an O vacancy with added Cl near the interface of amorphous SiO2 on amorphous InGaZnO4 (model 2), 0.5 Å into the amorphous InGaZnO4 from interface 2 by HISS (remark: one site in one model; the defect moves or rebonds away from this site; a lower structure may be missing; includes a wider rearrangement of the stack; not checked against measurements) -> detachment energy of chlorine as a free atom when the Fermi level lies at the valence band edge of amorphous InGaZnO4 0.05 eV, Eb(Cl) at EF = midgap of a-InGaZnO4 (vs. free Cl atom, Eb > 0 means bound) 1.82 eV, binding energy of Cl relative to a free Cl atom (positive if bound), Fermi level at the CBM of amorphous InGaZnO4 3.60 eV
As dangling bond (backed by one Al, one Ga and one In) with added Cl near the interface of Al2O3 on As-terminated In0.5Ga0.5As(001), interface 2: In0.5Ga0.5As(001)/Al2O3, lower In0.5Ga0.5As face, As termination, 0.8 Å into In0.5Ga0.5As by DFT-HSE06 (remark: one site in one model; the defect moves or rebonds away from this site; the site was built around H, so may be tight; a lower structure may be missing; the passivant doesn't stay bonded at the defect; not checked against measurements) -> Cl binding energy Eb (free-atom reference, EF at the In0.5Ga0.5As VBM, positive = bound) 1.77 eV
oxygen vacancy with incorporated chlorine near the interface between amorphous HfO2 and the amorphous In2O3 beneath it, a-HfO2 side of interface 1, d = 2.0 Å by HISS (remark: one site in one model; a lower structure may be missing; includes a wider rearrangement of the stack; not checked against measurements) -> detachment energy of chlorine as a free atom when the Fermi level lies at the valence band edge of amorphous In2O3 3.02 eV, Eb(Cl) at EF = midgap of a-In2O3 (vs. free Cl atom, Eb > 0 means bound) 1.54 eV
an O vacancy with added Cl near the interface of amorphous Al2O3 on amorphous InGaZnO4, 5.1 Å into the amorphous Al2O3 from interface 1 by DFT-r2SCAN (remark: one site in one model; not checked against measurements) -> chlorine binding energy (positive when bound, relative to the free atom) for a charge-conserving reaction at q = +1 4.08 eV